DFT results

crystal & case & theory & remark & result \\
\hline
InGaZnO4 in the amorphous phase & O atom (bonded to 2 In, 1 Ga and 1 Zn; 3.20 Å from the defect) at an O vacancy (charge 0; the missing O was bonded to 2 In and 1 Zn; nearest metals In at 1.7 Å, In at 2.0 Å, Zn at 2.6 Å, Ga at 3.4 Å and Ga at 3.7 Å) & HSE06 on r2SCAN geometries & such values missed their lab check; a learned potential made the glass & ¹⁷O quadrupole coupling constant (C_Q) -1.84 MHz \\
gas-phase reaction TaF2(OH)3 → TaF2(OH)2 + OH & - & a collision-limit estimate on CCSD(T)//PBE0-D3(BJ) & not checked against measurements & upper-bound log10 k(p→∞) at 200 °C, with k in s⁻¹ -35.0; upper-bound log10 k(p→∞) at 300 °C, with k in s⁻¹ -25.7; upper-bound log10 k(p→∞) at 400 °C, with k in s⁻¹ -19.1 \\
isolated neutral Cr–Cs atom pair & lowest state found, head-on (180° c.m. scattering), c.m. energies & scalar-relativistic MP2 & not checked against measurements & classical turning point at 10 eV 1.734 angstrom; classical turning point at 100 eV 1.128 angstrom; classical turning point at 1000 eV 0.619 angstrom; classical turning point at 3000 eV 0.4416 angstrom \\
gaseous TaCl5(NMe3) & name: pentachloro(trimethylamine)tantalum & binary-encounter-Bethe (BEB) theory on Hartree-Fock orbitals with an ωB97M-V threshold & not checked against measurements; Hartree-Fock's electronic state may differ from DFT's & total ionisation cross section σ_ion for 100 eV electrons 27.6 Å²; total ionisation cross section σ_ion for 200 eV electrons 21.8 Å²; total ionisation cross section σ_ion for 500 eV electrons 12.7 Å²; total ionisation cross section σ_ion for 1000 eV electrons 7.69 Å² \\